DFT results

[HSE12s] NiCu2Al2, (0001) film, about 10 Å thick (on the ordered crystal's own axes), with Mg for the outermost Al: density of states within about 0.2 eV of the Fermi level = 0.295 states/eV per atom, spin polarisation near the Fermi level = -5.34 %
[LDA] orthorhombic As1 In5 P2 Sb2 (space group No. 44), (100)-oriented surface, 8.7 Å film: electron affinity = 4.13 eV
[HSE06] Cd6SSe4Te (space group Cm), neutral S-on-Se antisite (site 1 of 4), 36-atom cell: theoretical widest gap near the Fermi level = 1.298 eV, theoretical gap between filled and empty levels = 1.298 eV
[r²SCAN+SOC] hexagonal Sr1 Zn5 (space group No. 191), Pd_Zn (6-fold site), 1 in 30: density of states within about 0.4 eV of the Fermi level = 0.381 states/eV per atom
[r2SCAN] Sc6Sn2N (space group Fm-3m), neutral Sc interstitial, 36-atom cell, from the pure elements: formation energy = 4.33 eV
[PBEsol] monoclinic Al1 Ga4 In3 Sb8 (space group No. 8), neutral V_Ga (site 1 of 4), 48-atom cell (remark: doubtful: the moment doesn't fit the electron count, so bands are partly filled on this k-mesh): net spin moment of the cell = 0.605 μB, largest spin moment on one atom = 0.062 μB
[HSE06] orthorhombic Co1 Na2 S2 (space group No. 72), As_S, 1 in 12: density of states within about 0.4 eV of the Fermi level = 0.033 states/eV per atom, spin polarisation near the Fermi level = 98.43 %, net spin moment of the cell = 17 μB, largest spin moment on one atom = 2.441 μB
[LDA] TiCoAl (space group Cmcm): density of states within about 0.4 eV of the Fermi level = 0.829 states/eV per atom
[HSE06] CaAlSiO4F (space group C2/c): mean distance from Si to its 4 nearest neighbours = 1.636 Å
[HSE06+D3(BJ)] orthorhombic Mo2 S8 Ta1 V1 (space group No. 25): density of states within about 0.4 eV of the Fermi level = 0.304 states/eV per atom
[r²SCAN+rVV10] tetragonal Co1 Ni1 Pt4 (space group No. 123), (110)-oriented surface, 7.7 Å film: density of states within about 0.2 eV of the Fermi level = 0.969 states/eV per atom, spin polarisation near the Fermi level = -42.88 %, largest spin moment on one atom = 2.310 μB
[PBEsol] rhombohedral O6 Pb1 Sr2 Zr1 (space group No. 146): electron effective mass = 0.50 electron masses
[r2SCAN] Y5Ag (space group P4/mmm), (110) surface, 5.0 Å film: density of states within about 0.2 eV of the Fermi level = 2.009 states/eV per atom
[r2SCAN] cubic As1 Fe1 Mn1 (space group No. 216) (remark: doubtful): density of states within about 0.4 eV of the Fermi level = 0.731 states/eV per atom, spin polarisation near the Fermi level = 88.66 %, largest spin moment on one atom = 3.534 μB; vs measured: As1 Fe1 Mn1 (Cu2Sb type, P4/nmm): ordered moment = 3.6 μB (for Mn, M(II) site, mainly Mn)
[r2SCAN] SrO2 (space group C2/c), (010) surface, 3.8 Å film: electron affinity = 1.44 eV
[r2SCAN] orthorhombic Cu2 Mn1 S4 Zr1 (space group No. 42), neutral V_Cu, 32-atom cell (remark: doubtful: the moment doesn't fit the electron count, so bands are partly filled on this k-mesh): net spin moment of the cell = 0.724 μB, largest spin moment on one atom = 4.240 μB